DFT results

| Crystal | Symmetry | Case | Method | Result |
|---|---|---|---|---|
| La3GaAl4O12 | Cm, monoclinic | - | DSH | calculated band gap 6.89 eV |
| Ti5GaSi2 | I4/mcm, tetragonal | neutral Si vacancy (V_Si), 32-site supercell | hybrid DFT (HSE06) | density of states within about 0.4 eV of the Fermi level 0.779 states/eV per atom |